With PBEsol, we obtain for TaNb3Si4C8 (I-4m2) an electronic DOS in a window of about ±0.4 eV centered on the Fermi energy of 0.555 states/eV per atom and a mixing energy relative to NbSiC2 and TaSiC2 in the P-4m2 structure of -0.318 meV atom⁻¹.
Calculations on a neutral W vacancy (V_W) in NbWS4 (P-6m2) (24-atom supercell) with LDA yield an electronic DOS in a window of about ±0.4 eV centered on the Fermi energy of 0.675 states/eV per atom.
With r2SCAN, we obtain for a neutral Nb vacancy (site 1 of 2) in CrNb3S6 (P6322) (40-atom cell) an electronic DOS in a window of about ±0.4 eV centered on the Fermi energy of 0.187 states/eV per atom, a DOS spin polarization near EF of 29.90 %, a net magnetic moment of the simulation cell (spin only) of 10.36 Bohr magnetons and a max. atomic spin moment ms of 2.660 Bohr magnetons.
Calculations on a neutral N interstitial defect (N_i) in CoNi3Si8 (Cmmm) (24-atom supercell) with WC yield an electronic DOS in a window of about ±0.4 eV centered on the Fermi energy of 0.198 states/eV per atom.
With PBE, we obtain for Ag substituting for Ni in CoNiSi4 (P4/mmm) (1 in 4) an electronic DOS in a window of about ±0.4 eV centered on the Fermi energy of 0.206 states/eV per atom.
With LDA, we obtain for Ti3Mo3C2N4 (P3m1) an electronic DOS in a window of about ±0.4 eV centered on the Fermi energy of 0.417 states/eV per atom.
Calculations on a neutral Se vacancy (site 4 of 4) in NbW3Se8 (Pmm2) (24-atom cell) with LDA (remark: doubtful: the average over energy may be far from the value at the Fermi level itself, and can even change the other way) yield an electronic DOS in a window of about ±0.4 eV centered on the Fermi energy of 0.184 states/eV per atom.
Calculations on a neutral S vacancy (V_S) (site 1 of 4) in Mo3SnS8 (P-6m2) (36-atom supercell) with r2SCAN+D3(BJ) yield an electronic DOS in a window of about ±0.4 eV centered on the Fermi energy of 0.124 states/eV per atom.